Computed values

[DFT-PBEsol] ZrTa2Ir2Ga2 in R-3m: density of states within about 0.2 eV of the Fermi level = 0.330 states/eV per atom, shear modulus (Hill average) = 76.83 GPa, Young's modulus (Hill average) = 199.7 GPa, elastic constant C11 = 310.4 GPa, elastic constant C12 = 145.9 GPa, elastic constant C13 = 102.1 GPa